Calculated properties

Calculations on the gas-phase ligand exchange Zn(C2H5)2 + AlH3 → ZnH(C2H5) + AlH2(C2H5) with collision-limit rate theory on ωB97M-V//ωB97X-D3(BJ) (remark: not checked against measurements; no saddle was found, and the real rate may be far lower) yield a log10 of the upper-bound bimolecular rate constant in cm³/(molecule·s) at 100 °C (high-pressure limit) of -9.3, a log10 of the upper-bound bimolecular rate constant in cm³/(molecule·s) at 200 °C (high-pressure limit) of -9.3, a log10 of the upper-bound bimolecular rate constant in cm³/(molecule·s) at 300 °C (high-pressure limit) of -9.3 and a log10 of the upper-bound bimolecular rate constant in cm³/(molecule·s) at 400 °C (high-pressure limit) of -9.2.
Calculations on the reaction CpNi(C3H5)(g) + BH₃(g) → CpNiH(g) + BH₂CH₂CHCH₂(g) with collision-limit rate theory on ωB97M-V//ωB97X-D3(BJ) (remark: not checked against measurements; no saddle was found, and the real rate may be far lower; needs a change of spin, so may be far slower) yield a log10 k (upper bound, k in cm³ molecule⁻¹ s⁻¹, triplet path, high-pressure limit, 100 °C) of -16.4, a log10 k (upper bound, k in cm³ molecule⁻¹ s⁻¹, triplet path, high-pressure limit, 200 °C) of -14.2, a log10 k (upper bound, k in cm³ molecule⁻¹ s⁻¹, triplet path, high-pressure limit, 300 °C) of -12.7 and a log10 k (upper bound, k in cm³ molecule⁻¹ s⁻¹, triplet path, high-pressure limit, 400 °C) of -11.7.
With collision-limit rate theory on PW6B95-D3(BJ)//ωB97X-D3(BJ), we obtain for the gas-phase ligand exchange Ni(CH2CHCH2)Cp + AlCl3 → NiCpCl + Al(CH2CHCH2)Cl2 (remark: not checked against measurements; no saddle was found, and the real rate may be far lower; needs a change of spin, so may be far slower) a log10 k (upper bound, k in cm³ molecule⁻¹ s⁻¹, triplet path, high-pressure limit, 100 °C) of -15.6, a log10 k (upper bound, k in cm³ molecule⁻¹ s⁻¹, triplet path, high-pressure limit, 200 °C) of -14.0, a log10 k (upper bound, k in cm³ molecule⁻¹ s⁻¹, triplet path, high-pressure limit, 300 °C) of -12.9 and a log10 k (upper bound, k in cm³ molecule⁻¹ s⁻¹, triplet path, high-pressure limit, 400 °C) of -12.2.
With collision-limit rate theory on PBE0-D3(BJ)//ωB97X-D3(BJ), we obtain for the vapor-phase conversion of AlF₃ to Al(CH₃N(CH₃)NH)F₂ by protonolysis with (CH₃)₂NNH₂ (byproduct HF) (remark: the same calculation in ωB97M-V missed its lab check on rates; no saddle was found, and the real rate may be far lower; the pair may be trapped as a complex) a log10 of the upper-bound bimolecular rate constant in cm³/(molecule·s) at 100 °C (high-pressure limit) of -17.6, a log10 of the upper-bound bimolecular rate constant in cm³/(molecule·s) at 200 °C (high-pressure limit) of -16.0, a log10 of the upper-bound bimolecular rate constant in cm³/(molecule·s) at 300 °C (high-pressure limit) of -15.0 and a log10 of the upper-bound bimolecular rate constant in cm³/(molecule·s) at 400 °C (high-pressure limit) of -14.2.
With collision-limit rate theory on r2SCAN-D4//ωB97X-D3(BJ), we obtain for gas-phase ligand exchange between TiF₄ and AlCl₃ to form TiClF₃ and AlCl₂F (remark: not checked against measurements; no saddle was found, and the real rate may be far lower) a log10 of the upper-bound bimolecular rate constant in cm³/(molecule·s) at 100 °C (high-pressure limit) of -9.6, a log10 of the upper-bound bimolecular rate constant in cm³/(molecule·s) at 200 °C (high-pressure limit) of -9.6, a log10 of the upper-bound bimolecular rate constant in cm³/(molecule·s) at 300 °C (high-pressure limit) of -9.5 and a log10 of the upper-bound bimolecular rate constant in cm³/(molecule·s) at 400 °C (high-pressure limit) of -9.5.
With collision-limit rate theory on r2SCAN-D4//ωB97X-D3(BJ), we obtain for gas-phase ligand exchange between TiF₄ and Al(CH₃)₂Cl to form TiClF₃ and Al(CH₃)₂F (remark: not checked against measurements; no saddle was found, and the real rate may be far lower) a log10 of the upper-bound bimolecular rate constant in cm³/(molecule·s) at 100 °C (high-pressure limit) of -9.7, a log10 of the upper-bound bimolecular rate constant in cm³/(molecule·s) at 200 °C (high-pressure limit) of -9.6, a log10 of the upper-bound bimolecular rate constant in cm³/(molecule·s) at 300 °C (high-pressure limit) of -9.6 and a log10 of the upper-bound bimolecular rate constant in cm³/(molecule·s) at 400 °C (high-pressure limit) of -9.5.
With collision theory for hard spheres 5 Å across, we obtain for the gas-phase oxidative addition Ru(chd)(CO)2 + Si2H6 → Ru(SiH3)2(chd)(CO)2 (chd: 1,3-cyclohexadiene) (remark: not checked against measurements; no saddle was found, and the real rate may be far lower; may be far slower at low pressure) a log10 of the upper-bound bimolecular rate constant in cm³/(molecule·s) at 100 °C (high-pressure limit) of -9.5, a log10 of the upper-bound bimolecular rate constant in cm³/(molecule·s) at 200 °C (high-pressure limit) of -9.5, a log10 of the upper-bound bimolecular rate constant in cm³/(molecule·s) at 300 °C (high-pressure limit) of -9.4 and a log10 of the upper-bound bimolecular rate constant in cm³/(molecule·s) at 400 °C (high-pressure limit) of -9.4.
Calculations on the gas-phase ligand exchange CuI + Si2H6 → CuH + SiH3SiH2I with collision-limit rate theory on r2SCAN-D4//ωB97X-D3(BJ) (remark: not checked against measurements; no saddle was found, and the real rate may be far lower) yield a log10 of the upper-bound bimolecular rate constant in cm³/(molecule·s) at 100 °C (high-pressure limit) of -19.7, a log10 of the upper-bound bimolecular rate constant in cm³/(molecule·s) at 200 °C (high-pressure limit) of -17.4, a log10 of the upper-bound bimolecular rate constant in cm³/(molecule·s) at 300 °C (high-pressure limit) of -15.9 and a log10 of the upper-bound bimolecular rate constant in cm³/(molecule·s) at 400 °C (high-pressure limit) of -14.9.
With collision theory for hard spheres 5 Å across, we obtain for the gas-phase oxidative addition RhCp + HCl → RhHCpCl (remark: not checked against measurements; no saddle was found, and the real rate may be far lower; needs a change of spin, so may be far slower; may be far slower at low pressure) a log10 of the upper-bound rate coefficient in cm³/(molecule·s) at the high-pressure limit (HPL) for the singlet route at 100 °C of -9.4, a log10 of the upper-bound rate coefficient in cm³/(molecule·s) at the high-pressure limit (HPL) for the singlet route at 200 °C of -9.3, a log10 of the upper-bound rate coefficient in cm³/(molecule·s) at the high-pressure limit (HPL) for the singlet route at 300 °C of -9.3 and a log10 of the upper-bound rate coefficient in cm³/(molecule·s) at the high-pressure limit (HPL) for the singlet route at 400 °C of -9.3.
Calculations on the gas-phase ligand exchange Al(CH3CH(CH3)O)(CH3)2 + AlH3 → AlH(CH3CH(CH3)O)(CH3) + AlH2(CH3) with collision-limit rate theory on CCSD(T)//ωB97X-D3(BJ) (remark: not checked against measurements; no saddle was found, and the real rate may be far lower; the pair may be trapped as a complex) yield a log10 of the upper-bound bimolecular rate constant in cm³/(molecule·s) at 100 °C (high-pressure limit) of -9.5, a log10 of the upper-bound bimolecular rate constant in cm³/(molecule·s) at 200 °C (high-pressure limit) of -9.4, a log10 of the upper-bound bimolecular rate constant in cm³/(molecule·s) at 300 °C (high-pressure limit) of -9.4 and a log10 of the upper-bound bimolecular rate constant in cm³/(molecule·s) at 400 °C (high-pressure limit) of -9.4.
With collision-limit rate theory on PW6B95-D3(BJ)//ωB97X-D3(BJ), we obtain for the gas-phase ligand exchange Sc(MeCp)3 + AlH3 → ScH(MeCp)2 + AlH2(MeCp) (remark: not checked against measurements; no saddle was found, and the real rate may be far lower; the pair may be trapped as a complex) a log10 of the upper-bound bimolecular rate constant in cm³/(molecule·s) at 100 °C (high-pressure limit) of -10.6, a log10 of the upper-bound bimolecular rate constant in cm³/(molecule·s) at 200 °C (high-pressure limit) of -9.7, a log10 of the upper-bound bimolecular rate constant in cm³/(molecule·s) at 300 °C (high-pressure limit) of -9.4 and a log10 of the upper-bound bimolecular rate constant in cm³/(molecule·s) at 400 °C (high-pressure limit) of -9.3.
With collision theory for hard spheres 5 Å across, we obtain for the homogeneous gas reaction in which IrCl₃ oxidatively adds SiH₄ to afford IrH(SiH₃)Cl₃ (remark: not checked against measurements; no saddle was found, and the real rate may be far lower; needs a change of spin, so may be far slower; may be far slower at low pressure) a log10 k (upper bound, k in cm³ molecule⁻¹ s⁻¹, triplet path, high-pressure limit, 100 °C) of -9.4, a log10 k (upper bound, k in cm³ molecule⁻¹ s⁻¹, triplet path, high-pressure limit, 200 °C) of -9.3, a log10 k (upper bound, k in cm³ molecule⁻¹ s⁻¹, triplet path, high-pressure limit, 300 °C) of -9.3 and a log10 k (upper bound, k in cm³ molecule⁻¹ s⁻¹, triplet path, high-pressure limit, 400 °C) of -9.3.